First-principles data

DD-r2SCAN run on 4H-SiC (P63mc), Si on C's site, on the quasi-cubic site of C, net spin 1 μB at charge +1 and 0 μB at charge 0 (remark: from an extrapolated curve; such barriers missed their lab check, and real ones can be far lower) finished: ΔEb for hole capture, q = 0 (classical, from potential energy curves along the configuration coordinate) = 0.01 eV